DFT results

crystal, case, method, remark, result
amorphous In-Ga-Zn oxide (In:Ga:Zn = 2:3:1), metal with the most spin at an O vacancy holding one H (charge 0; with one electron trapped on metals), LAK on r²SCAN geometries, not checked against measurements; a learned potential made the glass; the isotropic part lacks core polarization; such forms are almost never the stable ones; some sites may ionize in a larger cell; some sites have a separate and much higher structure than the next lower charge's, site-averaged isotropic hyperfine coupling constant of ⁶⁹Ga over 13 sites where that is Ga 2194 MHz; min. A_iso(⁶⁹Ga) of 13 sites where that is Ga 927 MHz; maximum Fermi contact coupling A_iso of ⁶⁹Ga over the 13 sites where that is Ga 3603 MHz; 1σ of the ⁶⁹Ga Fermi-contact hyperfine coupling across 13 sites where that is Ga 975 MHz
non-crystalline In–Ga–Zn oxide with [In]:[Ga]:[Zn] = 1:1:4, "Ga atom (neighbours O at 1.82, 1.84 and 1.88 Å; nearest metal Zn at 2.64 Å; 2.6 Å from the defect) with the most spin in its sphere at an O vacancy holding one H (charge 0; as H on metal; the missing O was bonded to 2 Ga and 2 Zn; nearest metals Ga at 1.8 Å, Zn at 1.8 Å, Zn at 2.5 Å, Ga at 2.6 Å and Zn at 3.3 Å)", LAK on r²SCAN geometries, not checked against measurements; a learned potential made the glass; it may ionize in a larger cell; the isotropic part lacks core polarization; this form is never the stable one in HSE06, isotropic average Tr(A)/3 of the ⁶⁹Ga hyperfine tensor 1503 MHz; smallest-magnitude ⁶⁹Ga A-tensor principal value 1434 MHz; ⁶⁹Ga hyperfine tensor eigenvalue of second-largest magnitude 1436 MHz; ⁶⁹Ga hyperfine principal value (largest in magnitude) 1640 MHz
a-InGaO (In:Ga = 1:5), "Ga atom (neighbours O at 1.83, 1.85, 1.89 and 1.97 Å; nearest metal Ga at 2.99 Å; 4.15 Å from the defect) at an O vacancy holding one H (charge 0; as H on metal; the missing O was bonded to 1 In and 2 Ga; nearest metals Ga at 1.9 Å, In at 2.2 Å, Ga at 2.3 Å, Ga at 3.1 Å and Ga at 3.5 Å)", HSE06 on r²SCAN geometries, not checked against measurements; a learned potential made the glass; this method's Ga and In couplings were 30 to 70% too small in two measured radicals; the isotropic part lacks core polarization; this form is never the stable one in HSE06, isotropic average Tr(A)/3 of the ⁶⁹Ga hyperfine tensor 412 MHz; smallest-magnitude ⁶⁹Ga A-tensor principal value 389 MHz; ⁶⁹Ga hyperfine tensor eigenvalue of second-largest magnitude 391 MHz; ⁶⁹Ga hyperfine principal value (largest in magnitude) 455 MHz
underdense amorphous InGaZnO₄ of density 5.24 g/cm³, "Ga atom (neighbours O at 1.81, 1.87 and 1.87 Å; nearest metal Ga at 2.92 Å; 2.26 Å from the defect) with the most spin in its sphere at an O vacancy holding one H (charge 0; as H on metal; the missing O was bonded to 2 Ga and 1 Zn; nearest metals Ga at 1.7 Å, Zn at 2.0 Å, Ga at 2.3 Å, Zn at 3.0 Å and Zn at 3.4 Å)", r²SCAN, not checked against measurements; a learned potential made the glass; it may ionize in a larger cell; this method's Ga and In couplings were 30 to 70% too small in two measured radicals; the isotropic part lacks core polarization; this form is never the stable one in HSE06, isotropic average Tr(A)/3 of the ⁶⁹Ga hyperfine tensor 980 MHz; smallest-magnitude ⁶⁹Ga A-tensor principal value 928 MHz; ⁶⁹Ga hyperfine tensor eigenvalue of second-largest magnitude 930 MHz; ⁶⁹Ga hyperfine principal value (largest in magnitude) 1082 MHz